Computed values

crystal & symmetry & case & method & remark & result \\
\hline
zircon ScVO$_{4}$ & - & point defect Sc$_{\mathrm{i}}$, in the growth regime where the defect forms most readily & r2SCAN with HSE06 band edges & further charges may be stable & energy of defect formation with the Fermi level at the gap centre 0.74 eV \\
O6 S2 Ti1 & #14 & calculated at 300 K & r2SCAN+U & - & κ$_{L}$ 2.1 W/(m K); isotope-pure lattice thermal conductivity (LTC) 2.1 W/(m K); lattice thermal conductivity including grain-boundary scattering (100 nm grains) 1.9 W/(m K); phonon thermal diffusivity D$_{ph}$ 0.97 mm²/s; heat-capacity-weighted relative anharmonic linewidth (% of phonon frequency) 3.8 \\
monoclinic HfO$_{2}$ & #14 & O$_{\mathrm{i}}$-H$_{\mathrm{i}}$ complex & r²SCAN & - & (+1/+3) level relative to the valence band maximum -0.10 eV \\
F1 Mg1 Mn5 O9 & #1 & - & r2SCAN+U shifted to the HSE06 gap & - & energy at which direct absorption first reaches 10 per micrometre 4.05 eV \\
Ti$_{2}$Co$_{2}$Au intermetallic & #127 & - & r2SCAN+SOC & - & orbital magnetic moment of titanium with spins along c -0.011 μB; orbital magnetic moment of cobalt with spins along c 0.038 μB; orbital magnetic moment of cobalt with spins along the a axis 0.026 μB \\
Br1 Cl2 Fe1 & #74 & - & r2SCAN+SOC & - & m$_{orb}$(Fe) for M ∥ b 0.072 μB; m$_{orb}$(Br) for M ∥ b 0.026 μB; m$_{orb}$(Cl) for M ∥ b 0.004 μB; iron orbital moment m$_{orb}$ for the [1 0 0.03] spin direction 0.059 μB; bromine orbital moment m$_{orb}$ for the [1 0 0.03] spin direction 0.025 μB \\
NaBa3TaO6 & R-3c & Na on Ba's site, in the growth that favours it most & r2SCAN with HSE06 band edges & - & energy of defect formation with the Fermi level at the gap centre 0.09 eV \\
CaYMgZn & P4mm & - & r²SCAN & - & EFG tensor eigenvalue V$_{zz}$ for Mg 0.09 ×10²¹ V/m²; asymmetry parameter η of the Mg EFG tensor 0.00; magnitude of the Mg quadrupole coupling constant 0.427 MHz; highest Mg NQR frequency 0.128 MHz; EFG tensor eigenvalue V$_{zz}$ for Zn 0.21 ×10²¹ V/m² \\
La$_{2}$Ir$_{2}$Al$_{3}$ intermetallic & #12 & 193Ir Mössbauer effect & r²SCAN & - & Ir quadrupole splitting 3.95 mm/s; EFG tensor eigenvalue V$_{zz}$ for Ir 25.0 ×10²¹ V/m²; asymmetry parameter η of the Ir EFG tensor 0.40 \\
Sr$_{3}$In$_{4}$Pb intermetallic & #63 & - & HSE06+SOC & - & Seebeck coefficient S of the undoped material at 300 K 3 μV/K; Seebeck coefficient S of the undoped material at 600 K 2 μV/K; Seebeck coefficient S of the undoped material at 900 K 3 μV/K \\
rubidium sodium mercury fluoride (Rb$_{2}$NaHgF$_{6}$) & #139 & - & r²SCAN & - & EFG tensor eigenvalue V$_{zz}$ for Hg -19.7 ×10²¹ V/m²; asymmetry parameter η of the Hg EFG tensor 0.00; magnitude of the Hg quadrupole coupling constant 185 MHz; highest Hg NQR frequency 92.4 MHz \\
a-Si-N-O (40 at.% N and 20 at.% O, balance Si) & - & point defect Cd$_{\mathrm{Si}}$, site-averaged & HSE06 & this method missed its lab check in oxides; a learned potential made the glass; only 1 of 6 sites gave a value & vertical charge transition level above the VBM, charge -1 to 0 0.12 eV; E$_{CBM}$ − ε$_{vert}$(-1→0) 4.66 eV \\
strontium palladium hydride (Sr$_{2}$PdH$_{6}$) & #139 & - & r²SCAN & - & T$_{lum}$ (film thickness 10 nm) 77 % \\
Au1 O4 Se1 & #2 & calculated at 300 K & r2SCAN+rVV10 & - & lattice thermal conductivity along the a axis within a single 100 nm grain 2.3 W/(m K); lattice thermal conductivity along the b axis within a single 100 nm grain 0.82 W/(m K); lattice thermal conductivity along the c axis within a single 100 nm grain 1.7 W/(m K) \\
lithium gold fluoride (LiAuF$_{6}$) & #148 & - & r²SCAN & - & magnitude of the Au quadrupole coupling constant 1.52 MHz; highest Au NQR frequency 0.758 MHz \\
palladium gallium rhodium oxide (PdGaRhO$_{6}$) & #102 & - & r2SCAN+SOC & - & MCA constant 3.36 MJ/m³; E$_{MCA}$ 1.9 meV per magnetic atom \\
actinium osmium silicide (AcOsSi$_{2}$) & #11 & - & r²SCAN & - & EFG tensor eigenvalue V$_{zz}$ for Os -11.1 ×10²¹ V/m²; asymmetry parameter η of the Os EFG tensor 0.34; magnitude of the Os quadrupole coupling constant 232 MHz; highest Os NQR frequency 118 MHz \\
Co$_{2}$Pt intermetallic & #141 & - & r²SCAN & - & EFG tensor eigenvalue V$_{zz}$ for Pt 4.85 ×10²¹ V/m²; asymmetry parameter η of the Pt EFG tensor 0.89 \\
Co$_{5}$NiPt$_{6}$ intermetallic & #71 & - & r2SCAN+SOC & - & MCA constant 1.94 MJ/m³; E$_{MCA}$ 0.32 meV per magnetic atom; anisotropy field B$_{a}$ 4.9 T; hardness parameter κ 1.57; theoretical maximum energy product 197 kJ/m³ \\
FeSe$_{2}$ (101) (Pnnm) with a PbZrO$_{3}$ (001) (Pbam) overlayer & - & - & r2SCAN+rVV10 with HSE06 band edges & - & valence band offset ΔE$_{v}$ (positive if lower in FeSe$_{2}$) -0.25 eV; conduction band offset ΔE$_{c}$ (positive if lower in FeSe$_{2}$) 1.65 eV \\
C2 F3 Li1 N4 Pr2 & #15 & calculated at 300 K & r²SCAN & - & percent 4-phonon contribution to τ⁻¹ of heat-carrying phonons 16 \\
Pd$_{2}$Pt$_{4}$Ag intermetallic & #12 & - & r²SCAN & - & asymmetry parameter η of the Ag EFG tensor 0.24 \\
CsY10C4I18 & P-1 & - & r2SCAN+rVV10 & - & calculated lowest direct bandgap 0.47 eV; bandgap calculated with spin–orbit coupling (SOC) 0.40 eV \\
rucklidgeite (PbBi$_{2}$Te$_{4}$) & - & - & r2SCAN+SOC & The undoped crystal's own electrons and holes change the coefficient by 10 μV/K or more up to 10¹⁹ per cm³ at 300 K, up to 10²⁰ at 600 K and up to 10²⁰ at 900 K, and the second set's often at heavier doping and lower temperature too. Those values hang on the gap, and on giving electrons and holes the same relaxation time. r2SCAN usually makes a gap too narrow. HSE06 gives these bands a gap of 0.11 eV & a-axis Seebeck coefficient α$_{a}$ (undoped, T = 300 K) -17 μV/K \\
SrY$_{2}$Ga$_{2}$ intermetallic & #127 & - & r²SCAN & - & EFG tensor eigenvalue V$_{zz}$ for Ga -5.16 ×10²¹ V/m²; asymmetry parameter η of the Ga EFG tensor 0.56; magnitude of the Ga quadrupole coupling constant 21.3 MHz; highest Ga NQR frequency 11.2 MHz \\
Au2 Ba1 Ge1 S4 & #23 & - & r2SCAN+rVV10 & - & magnitude of the Au quadrupole coupling constant 601 MHz; highest Au NQR frequency 301 MHz; EFG tensor eigenvalue V$_{zz}$ for Ge -0.042 ×10²¹ V/m²; asymmetry parameter η of the Ge EFG tensor 0.49; magnitude of the Ge quadrupole coupling constant 0.199 MHz; highest Ge NQR frequency 0.032 MHz \\
Ce1 Ge2 Pd2 & I4/mmm & - & r²SCAN & - & vibrational free energy F$_{vib}$ at T = 50 K 23 meV/atom; vibrational free energy F$_{vib}$ at T = 100 K 17 meV/atom; vibrational free energy F$_{vib}$ at T = 200 K -8 meV/atom; vibrational free energy F$_{vib}$ at T = 298 K -45 meV/atom; vibrational free energy F$_{vib}$ at T = 600 K -201 meV/atom; vibrational free energy F$_{vib}$ at T = 1000 K -468 meV/atom \\
manganese iron fluoride (MnFe$_{2}$F$_{8}$) & #121 & - & r2SCAN+SOC & - & orbital magnetic moment of manganese with spins along c 0.002 μB; orbital magnetic moment of iron with spins along c 0.013 μB; orbital magnetic moment of manganese with spins along the a axis 0.002 μB; orbital magnetic moment of iron with spins along the a axis 0.014 μB \\
Sr2Au6In & P-3m1 & - & r²SCAN & - & EFG tensor eigenvalue V$_{zz}$ for Au -9.76 ×10²¹ V/m²; asymmetry parameter η of the Au EFG tensor 0.37 \\
Sr6PdN & C2/m & - & r2SCAN+rVV10 & - & plasma frequency 1.63 eV; rms band velocity at the Fermi level 2.62 ×10⁵ m/s; resistivity–mean free path product (ρλ) 51.9 ×10⁻¹⁶ Ω m²; minimum unscreened plasma frequency 1.50 eV; largest principal plasma frequency 1.70 eV; resistivity–mean free path product along the best axis 45.9 ×10⁻¹⁶ Ω m² \\
IrGa$_{3}$ intermetallic & #136 & - & GW (G₀W₀@HSE06) & - & calculated lowest direct bandgap 0.31 eV \\
O8 Se2 Sr1 Tl2 & #166 & hole carriers & HSE06+SOC & - & maximum S²σ/τ at 300 K 23 ×10¹⁰ W/(m K² s); maximum S²σ/τ at 600 K 36 ×10¹⁰ W/(m K² s); maximum S²σ/τ at 900 K 39 ×10¹⁰ W/(m K² s) \\